First-principles data

[RPBE//rev-vdW-DF2] the reaction CH3CH2CH3* → CH3CH2CH2* + H* on Ru(10-11) (remark: the reactant is unbound in this method, so this means little): activation barrier from the adsorbed reactant = 0.76 eV
[rev-vdW-DF2] reaction MoHCp(CO)2* → MoHCp(CO)* + CO* on Mo(110) (remark: this method missed its lab check): activation barrier from the adsorbed reactant = 0.45 eV